Task: estimate the r2SCAN+rVV10 result for the etch step (*O)3SiF + HF(g) + iPrOH(g) → (*O)2SiF2 + *OH + CH3(CH(CH3)(OH))(g) (HF breaking the Si-O back bond, with iPrOH as the proton's relay) on OH-terminated SiO2(101) (α-cristobalite, single silanols, 4.9 OH nm⁻²) (1.63 nm² cell).
Answer: length of the new silicon–fluorine bond in the reaction product 1.58 Å and length of the new oxygen–hydrogen bond in the reaction product 0.96 Å

Q: What does transition-state theory on PBE0-D3(BJ) give for the gas-phase reaction Be(NEtMe)2 → BeH(NEtMe) + MeN=CHMe (remark: not checked against measurements; the saddle lies below the separated products)?
A: The log10(k∞/s⁻¹) at 200 °C is -4.4, the log10(k∞/s⁻¹) at 300 °C is -1.3 and the log10(k∞/s⁻¹) at 400 °C is 0.9.

Task: estimate the DFT-LDA result for Zr-doped zinc-blende Al0.75Sc0.25N (6.25% of cation sites) with 2.08% compensating cation vacancies (stress-free, one quasi-random Al32Sc12Zr3N48 cell) (remark: not checked against measurements).
Answer: lattice constant a 4.501 Å

Q: What does rev-vdW-DF2//r2SCAN+rVV10 give for the reaction CoBr* + Cl* + HBr(g) → CoBr2* + HCl(g) at a top Co atom (originally bonded to 5 Cl) on (10-14) CoCl2 (1.49 nm² cell) (remark: not checked against measurements)?
A: The ligand uptake energy (negative = exothermic) is -0.15 eV.

Q: What does ωB97M-V without VV10//ωB97X-D3(BJ) give for gaseous CoCp(CO)(PH3) (name: carbonyl(cyclopentadienyl)(phosphine)cobalt) (remark: not checked against measurements)?
A: The mean static electronic polarizability volume α′ is 18.0 Å^3.

Task: estimate the HSE06 on r2SCAN geometries result for a Zn atom (bonded to 4 O; 3.78 Å from the defect) at interstitial H (charge -1; as H on metal; nearest metals Zn at 1.7 Å, Zn at 1.8 Å, Zn at 2.6 Å, Zn at 3.3 Å and Zn at 3.3 Å) in non-crystalline Ga-Zn oxide of metal composition Ga:Zn = 1:5 (remark: such values missed their lab check; a learned potential made the glass; usually not the lowest form at this charge).
Answer: ⁶⁷Zn quadrupole coupling constant (C_Q) 22.0 MHz

Q: What does B2GP-PLYP-D3(BJ)//ωB97X-D3(BJ) give for dissociative electron attachment to gas-phase Mg(OAc)2 producing Mg(OAc)⁻ and OAc (remark: not checked against measurements)?
A: The thermodynamic energy threshold E_thr at 0 K is 4.68 eV.

Task: estimate the detailed balance with unit sticking on optB88-vdW//rev-vdW-DF2 result for cyclic surface species [C(CH2CH3)(SiH3)CHCHCHCH] on the Si termination of CoSi2(111) (remark: the same calculation in rev-vdW-DF2 missed its lab check on binding energies).
Answer: log10 of the desorption rate constant in s⁻¹ at 200 °C 10.1, log10 of the desorption rate constant in s⁻¹ at 300 °C 11.3 and log10 of the desorption rate constant in s⁻¹ at 400 °C 12.0